Simulation summary

Ag2ZnTiS4 (I-4) by hybrid DFT (HSE06) → atomic volume 22.1 Å3/atom
Ag15HgAsO16S3Te4 (#146) by DD-r2SCANH with spin-orbit coupling → calculated E_gap 1.26 eV
PaO2(OH)·3H2O (#2) by r2SCAN+rVV10 → mass per unit volume 4.38 g/cc, ΔE vs. competing phases 30 meV/atom, E_coh per atom 4.60 eV atom⁻¹
Na2MgHfTe4 (P2/m), (10-1) surface by r2SCAN+rVV10 (remark: may be polar) → γ_surf 0.46 J m⁻²
HfTaSe4 (hafnium tantalum selenide) (#10) by r2SCAN+D4 → mass per unit volume 7.82 g/cc, ΔE vs. competing phases 47 meV/atom, density of states at the Fermi energy 0.35 per eV per atom
Cu3Ag17 (P1) by r2SCAN+rVV10 → elongation of the equilibrium morphology 1.02, flatness of the Wulff polyhedron 1, area fraction of the dominant facet family in the Wulff shape 15 %, Wulff-averaged surface energy 1.28 J m⁻², formation energy of a 5 nm nanoparticle 0.220 eV atom⁻¹, Wulff shape sphericity Ψ 0.94
2H-MoS2 (P63/mmc) by rev-vdW-DF2 → sliding energy barrier 2.52 meV/Å^2, sliding energy barrier (higher value if there are two interlayer gaps) 2.52 meV/Å^2
ScTi2O5 (Cmcm) by DFT (r2SCAN) → formation energy -3.45 eV atom⁻¹